{"compound": "α-cristobalite SiO2(101) with 4.9 single silanols per nm²", "system": "band of the O-H stretch of weakly hydrogen-bonded OH bonded to Si (one mode per cell) at the reacting site before the step O-SiMe3* + InMe3 → O-InMe2* + SiMe4 (earlier: SiMe3(NMe2) binds at O-H and loses NMe2 as HNMe2), 1.6 nm² cell", "method": "rev-vdW-DF2", "average length of the stretching bonds [angstrom]": 0.976}